Computed values

crystal & system & functional & remark & result \\
\hline
Al(CH$_{3}$)$_{2}$Cl* dissociation to Al(CH$_{3}$)$_{2}$* and Cl* on the Al/Sc-terminated Al$_{3}$Sc(111) surface at a preadsorbed N(CH$_{3}$)$_{2}$ coverage of 4.3 nm⁻² & 1.16 nm² surface supercell & harmonic transition-state theory on rev-vdW-DF2 & this method missed its lab check on clean surfaces' barriers; the barrier may be far too high, as the path may not begin at the reactant's lowest pose; the surface itself rearranges; the layer rearranges into a higher form than its reference, and a lower one may exist; a lower path, on which other bonds change too, may exist; any barrier to entering the layer is left out; may be too fast, as any rise to the separated fragments isn't counted & log10(reaction probability per collision from the gas) at 300 °C, site blocking by the layer ignored -7.9 \\
dissociation of adsorbed HCHO into adsorbed HCO and H on Cl-precovered Mo(110) (8.9 Cl atoms per nm²) & 1.12 nm² surface supercell & harmonic transition-state theory on optB88-vdW//rev-vdW-DF2 & the same calculation in rev-vdW-DF2 missed its lab check on clean surfaces' barriers; the layer rearranges into a higher form than its reference, and a lower one may exist; any barrier to entering the layer is left out & log10(reaction probability per collision from the gas) at 300 °C, site blocking by the layer ignored -4.9 \\
reaction Rh(acac)(cod)* → Rh(CH3C(O)CHC(CH2)O)(cod)* + H* on Rh(111) precovered with 7.6 O per nm² & 1.57 nm² cell, acac: acetylacetonate, cod: 1,5-cyclooctadiene & harmonic transition-state theory on optB88-vdW//rev-vdW-DF2 & the same calculation in rev-vdW-DF2 missed its lab check on clean surfaces' barriers; the layer has a lower arrangement that the search missed; the layer rearranges into a higher form than its reference, and a lower one may exist; the search may have missed a lower arrangement of the layer; any barrier to entering the layer is left out; may be too fast, as any rise to the separated fragments isn't counted & log10(reaction probability per collision from the gas) at 300 °C, site blocking by the layer ignored 0.0 \\
reaction Ni(iPr-amd)2* → Ni(iPr-amd)* + iPr-amd* on Ni/Si-terminated NiSi(111) precovered with 1.3 N(CH3)2 per nm² & 1.54 nm² cell, iPr-amd: N,N'-diisopropylacetamidinate & harmonic transition-state theory on rev-vdW-DF2 & this method missed its lab check on clean surfaces' barriers; the surface itself rearranges; the layer rearranges into a higher form than its reference, and a lower one may exist; DFT didn't follow the whole path; may be too fast, as any rise to the separated fragments isn't counted & log10(reaction probability per collision from the gas) at 300 °C, site blocking by the layer ignored 0.0 \\
reaction AlH3(N(CH3)3)* → AlH2(N(CH3)3)* + H* on Al-terminated Al3Ti(110) precovered with 7.1 CH3 per nm² & 1.4 nm² surface supercell & harmonic transition-state theory on r2SCAN+rVV10//rev-vdW-DF2 & the same calculation in rev-vdW-DF2 missed its lab check on clean surfaces' barriers; the layer has a lower arrangement that the search missed; the layer rearranges into a higher form than its reference, and a lower one may exist; the search may have missed a lower arrangement of the layer; the layer is metastable; may be too fast, as any rise to the separated fragments isn't counted & log10(reaction probability per collision from the gas) at 300 °C, site blocking by the layer ignored 0.0 \\
loss of one H atom from adsorbed Ir(CH$_{2}$CHCH$_{2}$)$_{3}$ to the Ir(111) surface, leaving Ir(CH$_{2}$CHCH$_{2}$)$_{2}$(CH$_{2}$CHCH)* and H*, at a CO precoverage of 5.6 per nm² & 1.61 nm² surface supercell & harmonic transition-state theory on RPBE//rev-vdW-DF2 & the barrier may be too high, as the path starts above the reactants' lowest state; any barrier to entering the layer is left out; may be too fast, as any rise to the separated fragments isn't counted & log10(reaction probability per collision from the gas) at 300 °C, site blocking by the layer ignored -19.0 \\
reaction Pt(CH3)3(Cp)* → Pt(CH3)3* + (Cp)* on Si-terminated PtSi(011) (axes b < a < c) precovered with 2.5 H per nm² & 1.58 nm² surface supercell & harmonic transition-state theory on RPBE//rev-vdW-DF2 & the path may rise further; any barrier to entering the layer is left out; only an estimate, as no saddle converged; may be too fast, as any rise to the separated fragments isn't counted & log10(reaction probability per collision from the gas) at 300 °C, site blocking by the layer ignored -10.4 \\
reaction Ni(tmeda)Cl2* → Ni(CH3N(CH2)CH2CH2N(CH3)CH3)Cl2* + H* on Al/Ni-terminated NiAl(110) precovered with 7.3 CH3 per nm² & 1.64 nm² cell, tmeda: tetramethylethylenediamine & harmonic transition-state theory on RPBE//rev-vdW-DF2 & any barrier to entering the layer is left out; may be too fast, as any rise to the separated fragments isn't counted; may be bound too weakly, as this method favours another spin; further bonds break past the saddle & log10(reaction probability per collision from the gas) at 300 °C, site blocking by the layer ignored -24.1 \\
SiH$_{3}$CH$_{3}$(ads) → SiH$_{2}$CH$_{3}$(ads) + H(ads) on Si-terminated NiSi$_{2}$(111), CH$_{2}$CHCH$_{2}$-precovered at 5.2 nm⁻² & 1.15 nm² surface supercell & harmonic transition-state theory on optB88-vdW//rev-vdW-DF2 & the same calculation in rev-vdW-DF2 missed its lab check on clean surfaces' barriers; the layer has a lower arrangement that the search missed; the surface itself rearranges; the search may have missed a lower arrangement of the layer & log10(reaction probability per collision from the gas) at 300 °C, site blocking by the layer ignored -14.2 \\
SiH$_{2}$I$_{2}$(ads) → SiHI$_{2}$(ads) + H(ads) on Si-terminated NbSi$_{2}$(10$\bar{1}$2), N(CH$_{3}$)$_{2}$-precovered at 3.9 nm⁻² & 1.53 nm² surface supercell & harmonic transition-state theory on optB88-vdW//rev-vdW-DF2 & the same calculation in rev-vdW-DF2 missed its lab check on clean surfaces' barriers; the surface itself rearranges; the layer rearranges into a higher form than its reference, and a lower one may exist; any barrier to entering the layer is left out; only an estimate, as no saddle converged & log10(reaction probability per collision from the gas) at 300 °C, site blocking by the layer ignored -6.3 \\
formation of Al(CH$_{3}$)$_{2}$* and H* from AlH(CH$_{3}$)$_{2}$* on the Al/Ir-terminated IrAl(110) slab with Cl preadsorbed at an areal density of 7.8 nm⁻² & 1.02 nm² surface supercell & harmonic transition-state theory on rev-vdW-DF2 & this method missed its lab check on clean surfaces' barriers; the saddle has no imaginary mode on a rigid slab; the layer rearranges into a higher form than its reference, and a lower one may exist; any barrier to entering the layer is left out; the saddle is mainly another motion than the bond's breaking & log10(reaction probability per collision from the gas) at 300 °C, site blocking by the layer ignored 0.0 \\
CoH(PF$_{3}$)$_{4}$* dissociation to Co(PF$_{3}$)$_{4}$* and H* on the Co/Si-terminated CoSi(100) surface at a preadsorbed CH$_{3}$ coverage of 5.1 nm⁻² & 1.56 nm² surface supercell & harmonic transition-state theory on RPBE//rev-vdW-DF2 & the barrier may be too high, as the path starts above the reactants' lowest state; may be too fast, as any rise to the separated fragments isn't counted & log10(reaction probability per collision from the gas) at 300 °C, site blocking by the layer ignored -23.2 \\
reaction Si$_{3}$H$_{8}$* → SiH$_{3}$SiHSiH$_{3}$* + H* on Ni-terminated δ-Ni$_{2}$Si(100) (axes b < a < c) precovered with 2.9 PF$_{3}$ per nm² & 1.05 nm² surface supercell & harmonic transition-state theory on r2SCAN+rVV10//rev-vdW-DF2 & the same calculation in rev-vdW-DF2 missed its lab check on clean surfaces' barriers; the layer rearranges into a higher form than its reference, and a lower one may exist & log10(reaction probability per collision from the gas) at 300 °C, site blocking by the layer ignored 0.0 \\
Co(CO)$_{3}$(NO)* dissociation to Co(CO)$_{2}$(NO)* and CO* on the Si-terminated CoSi$_{2}$(111) surface at a precoverage of 8.1 H nm⁻² & 1.12 nm² surface supercell & harmonic transition-state theory on r2SCAN+rVV10//rev-vdW-DF2 & the same calculation in rev-vdW-DF2 missed its lab check on clean surfaces' barriers; counts from the reactant's rearranged layer; the top may be too high, as its layer is in a higher form than the reactant's; any barrier to entering the layer is left out; may be too fast, as any rise to the separated fragments isn't counted & log10(reaction probability per collision from the gas) at 300 °C, site blocking by the layer ignored -5.5 \\
Cl loss from SiH$_{3}$Cl* to form SiH$_{3}$* and Cl* on the Si-terminated (111) facet of C54-type TiSi$_{2}$ already bearing 5.9 I adatoms per nm² & 1.36 nm² surface supercell & harmonic transition-state theory on RPBE//rev-vdW-DF2 & the layer has a lower arrangement that the search missed; the surface itself rearranges; the path may rise further; only an estimate, as no saddle converged & log10(reaction probability per collision from the gas) at 300 °C, site blocking by the layer ignored -17.1 \\
reaction N2H4* → 2 NH2* on Ru(0001) precovered with 1.3 chd per nm² & 1.59 nm² cell, chd: 1,3-cyclohexadiene & harmonic transition-state theory on optB88-vdW//rev-vdW-DF2 & the same calculation in rev-vdW-DF2 missed its lab check on clean surfaces' barriers; the search may have missed a lower arrangement of the layer; any barrier to entering the layer is left out & log10(reaction probability per collision from the gas) at 300 °C, site blocking by the layer ignored 0.0 \\
SiH$_{3}$N(CH$_{3}$)$_{2}$* dissociation into SiH$_{2}$N(CH$_{3}$)$_{2}$* and H* on Si-terminated Mo$_{3}$Si(110) with 14.8 preadsorbed F atoms per nm² & 1.35 nm² surface supercell & harmonic transition-state theory on r2SCAN+rVV10//rev-vdW-DF2 & the same calculation in rev-vdW-DF2 missed its lab check on clean surfaces' barriers; the surface itself rearranges; counts from the reactant's rearranged layer; the top may be too high, as its layer is in a higher form than the reactant's; may include a further rebuilding of the surface; any barrier to entering the layer is left out; the saddle is mainly another motion than the bond's breaking; may be too fast, as any rise to the separated fragments isn't counted & log10(reaction probability per collision from the gas) at 300 °C, site blocking by the layer ignored -7.3 \\
RuF₅* → RuF₄* + F* over RuSi(110) in the CsCl structure type, Ru/Si-terminated, carrying 7.2 CH₃/nm² & A = 0.97 nm² & harmonic transition-state theory on rev-vdW-DF2 & this method missed its lab check on clean surfaces' barriers; the saddle has no imaginary mode on a rigid slab; the surface itself rearranges; the layer rearranges into a higher form than its reference, and a lower one may exist; the saddle is mainly another motion than the bond's breaking; may be too fast, as any rise to the separated fragments isn't counted & log10(reaction probability per collision from the gas) at 300 °C, site blocking by the layer ignored 0.0 \\
Cl loss from SiHCl$_{3}$* to form SiHCl$_{2}$* and Cl* on the Si-terminated (112) facet of tetragonal-phase MoSi$_{2}$ already carrying 16.9 Si adatoms per nm² & 1.24 nm² surface supercell & harmonic transition-state theory on r2SCAN+rVV10//rev-vdW-DF2 & the same calculation in rev-vdW-DF2 missed its lab check on clean surfaces' barriers; the layer has a lower arrangement that the search missed; the surface itself rearranges; counts from the reactant's rearranged layer; the top may be too high, as its layer is in a higher form than the reactant's & log10 of the reactive sticking probability at 300 °C -6.0 \\
surface reaction WCl$_{6}$* → WCl$_{5}$* + Cl* on silicon-terminated tetragonal WSi$_{2}$(112) precovered with 4.8 CH$_{3}$/nm² & 1.24 nm² surface supercell & harmonic transition-state theory on optB88-vdW//rev-vdW-DF2 & the same calculation in rev-vdW-DF2 missed its lab check on clean surfaces' barriers; the barrier may be too high, as the path starts above the reactants' lowest state; the layer rearranges into a higher form than its reference, and a lower one may exist; any barrier to entering the layer is left out & log10(reaction probability per collision from the gas) at 300 °C, site blocking by the layer ignored -0.1 \\
Si$_{3}$H$_{8}$* → SiH$_{3}$SiH$_{2}$* + SiH$_{3}$* on TaSi$_{2}$(10$\bar{1}$2) with Si termination and a N(CH$_{3}$)$_{2}$ precoverage of 3.9 per nm² & 1.53 nm² surface supercell & harmonic transition-state theory on rev-vdW-DF2 & this method missed its lab check on clean surfaces' barriers; the surface itself rearranges; the layer rearranges into a higher form than its reference, and a lower one may exist; only an estimate, as no saddle converged & log10(reaction probability per collision from the gas) at 300 °C, site blocking by the layer ignored -12.3 \\